AuSbO2 in R-3m, -3% biaxial strain in the (0001) plane, other dimensions held | r2SCAN | shortest center-to-vertex distance in the Sb coordination polyhedron 2.277 Å | longest center-to-vertex distance in the Sb coordination polyhedron 2.277 Å
ordered GaP0.5As0.375Sb0.125 in P3m1, +2% uniaxial strain along [11-20] | r2SCAN (remark: doubtful: the k-mesh, or the interpolation on it, may be too coarse) | shortest center-to-vertex distance in the Sb coordination polyhedron 2.543 Å | longest center-to-vertex distance in the Sb coordination polyhedron 2.647 Å
SbAlCl6 in C2/m | HSE06+D3 | shortest center-to-vertex distance in the Sb coordination polyhedron 2.317 Å | longest center-to-vertex distance in the Sb coordination polyhedron 2.317 Å